First-principles data

Calculations on a single Al adatom at an A step (with a square microfacet), with Si in every second site of its edge, of Al(111) with r2SCAN+rVV10 (remark: the adatom is metastable, as it's lower once it enters or rearranges the surface; the added element's arrangement is assumed) yield an E(step foot) − E(terrace) of -0.688 eV.